Calculated properties

crystal; functional; dipole moment [D]; HOMO energy [eV]; calculated HOMO-LUMO gap [eV]; zero-point energy [kJ/mol]; standard entropy at 298 K [J/(mol K)]; harmonic wavenumber of the strongest infrared band [cm-1]
gaseous RhCp(CO)2; PBE0-D3(BJ); 2.77; -6.05; 4.96; 266.1; 407; 2085